Calculated properties

We ran ωB97M-V/SMD//B3LYP-D4 with 12 explicit outer waters and a learned potential's vibrations on the aqueous conversion of [Hg(SO4)(OH)(H2O)2]⁻ (seesaw, singlet, ligand bound by 1 sulfuryl O) to [Hg(SO4)(OH)(H2O)]⁻ (T-shaped, singlet, ligand bound by 1 sulfuryl O) (balanced by liquid water; ligand, in any protonation state: sulfate) (remark: not checked against measurements; unsure by about 10 kJ/mol) and found that its standard free energy change ΔG° at 25 °C is 16.0 kJ mol⁻¹.